{"formula": "a-Ga₂O₃", "case": "O atom (bonded to 3 Ga; 3.62 Å from the defect) at an O vacancy with one H 2.5 Å away (charge -1; as H on metal; the missing O was bonded to 3 Ga; the metals nearest to the vacant site are Ga at 1.1 Å, Ga at 1.6 Å, Ga at 2.5 Å, Ga at 3.1 Å and Ga at 3.4 Å)", "xc": "r2SCAN", "remark": "not checked against measurements; a learned potential made the glass; metals trap two of the electrons; without the cell's charged background, about 0.2 eV higher per unit of positive charge; with the core hole its sign may differ", "initial-state contribution to the O 1s binding energy shift from the average over O atoms in the defect-free film [eV]": 0.33, "defect-induced initial-state shift in the O 1s binding energy of the same atom [eV]": 0.04}
{"formula": "amorphous phase of In-Ga-Zn-O with 1:4:1 cation stoichiometry", "case": "O atom (bonded to 1 In, 1 Ga and 1 Zn; 2.82 Å from the defect) at interstitial H (charge -1; as H on metal; nearest metals Zn at 1.7 Å, In at 1.8 Å, Ga at 2.8 Å, Ga at 2.9 Å and Ga at 3.4 Å)", "xc": "r2SCAN", "remark": "not checked against measurements; a learned potential made the glass; usually not the lowest form at this charge; without the cell's charged background, about 0.2 eV higher per unit of positive charge; with the core hole its sign may differ", "initial-state contribution to the O 1s binding energy shift from the average over O atoms in the defect-free film [eV]": -0.45, "defect-induced initial-state shift in the O 1s binding energy of the same atom [eV]": -0.15}
{"formula": "amorphous Ga-Zn mixed oxide with a molar Ga-to-Zn ratio of 5:1", "case": "O atom (bonded to 3 Ga; 2.72 Å from the defect) at an O vacancy holding one H (charge -1; as H on metal; the missing O was bonded to 3 Ga; nearest metals Ga at 1.6 Å, Ga at 1.7 Å, Ga at 2.1 Å, Ga at 3.2 Å and Ga at 3.6 Å)", "xc": "r2SCAN", "remark": "not checked against measurements; a learned potential made the glass; metals trap two of the electrons; without the cell's charged background, about 0.2 eV higher per unit of positive charge; with the core hole its sign may differ", "initial-state contribution to the O 1s binding energy shift from the average over O atoms in the defect-free film [eV]": -0.20, "defect-induced initial-state shift in the O 1s binding energy of the same atom [eV]": -0.23}
{"formula": "amorphous Ga-Zn oxide (Ga:Zn = 2:1)", "case": "O atom (bonded to 3 Ga; 3.61 Å from the defect) at interstitial H (charge -1; as H on metal; nearest metals Ga at 1.5 Å, Ga at 3.3 Å, Zn at 3.3 Å, Ga at 3.3 Å and Ga at 3.4 Å)", "xc": "r2SCAN", "remark": "not checked against measurements; a learned potential made the glass; usually not the lowest form at this charge; includes a lasting rearrangement of the glass; without the cell's charged background, about 0.2 eV higher per unit of positive charge; with the core hole its sign may differ", "initial-state contribution to the O 1s binding energy shift from the average over O atoms in the defect-free film [eV]": 0.50, "defect-induced initial-state shift in the O 1s binding energy of the same atom [eV]": 0.11}
{"formula": "amorphous phase of In-Ga-Zn-O with 2:3:1 cation stoichiometry", "case": "O atom (bonded to 1 In and 2 Ga; 3.31 Å from the defect) (the higher in shift of 2 such) at interstitial H (charge -1; as a hydroxyl; nearest metals Ga at 2.4 Å, Ga at 2.5 Å, In at 2.6 Å, Ga at 2.8 Å and In at 3.2 Å)", "xc": "r2SCAN", "remark": "not checked against measurements; a learned potential made the glass; the structure isn't a minimum in HSE06; metals trap two of the electrons, and in HSE06 such forms are almost never as stable as charge +1; without the cell's charged background, about 0.2 eV higher per unit of positive charge; with the core hole its sign may differ", "initial-state contribution to the O 1s binding energy shift from the average over O atoms in the defect-free film [eV]": 0.38, "defect-induced initial-state shift in the O 1s binding energy of the same atom [eV]": 0.08}
{"formula": "amorphous In-Zn mixed oxide with a molar In-to-Zn ratio of 2:1", "case": "O atom (bonded to 1 In and 2 Zn; 2.99 Å from the defect) at an O vacancy (charge +2; the missing O was bonded to 4 In; nearest metals In at 2.3 Å, In at 2.4 Å, In at 2.5 Å, In at 2.8 Å and Zn at 3.4 Å)", "xc": "r2SCAN", "remark": "not checked against measurements; a learned potential made the glass; without the cell's charged background, about 0.2 eV higher per unit of positive charge; with the core hole its sign may differ", "initial-state contribution to the O 1s binding energy shift from the average over O atoms in the defect-free film [eV]": 0.16, "defect-induced initial-state shift in the O 1s binding energy of the same atom [eV]": 0.44}
{"formula": "amorphous In-Ga oxide (In:Ga = 2:1)", "case": "O atom (bonded to 2 In and 1 Ga; 3.77 Å from the defect) at an O vacancy holding two H (charge +2; as one H on metal and a hydroxyl; the missing O was bonded to 2 In and 2 Ga; nearest metals Ga at 1.8 Å, Ga at 1.9 Å, In at 2.7 Å, In at 3.2 Å and Ga at 3.5 Å)", "xc": "r2SCAN", "remark": "not checked against measurements; a learned potential made the glass; includes a lasting rearrangement of the glass; without the cell's charged background, about 0.2 eV higher per unit of positive charge; with the core hole its sign may differ", "initial-state contribution to the O 1s binding energy shift from the average over O atoms in the defect-free film [eV]": 0.60, "defect-induced initial-state shift in the O 1s binding energy of the same atom [eV]": 0.22}
{"formula": "amorphous In-Ga mixed oxide with a molar In-to-Ga ratio of 1:5", "case": "O atom (bonded to 2 In and 1 Ga; 3.89 Å from the defect) at interstitial H (charge +1; as a hydroxyl; nearest metals Ga at 2.4 Å, Ga at 2.5 Å, Ga at 2.6 Å, Ga at 2.8 Å and Ga at 3.1 Å)", "xc": "r2SCAN", "remark": "not checked against measurements; a learned potential made the glass; includes a lasting rearrangement of the glass; without the cell's charged background, about 0.2 eV higher per unit of positive charge; with the core hole its sign may differ", "initial-state contribution to the O 1s binding energy shift from the average over O atoms in the defect-free film [eV]": -0.60, "defect-induced initial-state shift in the O 1s binding energy of the same atom [eV]": -0.07}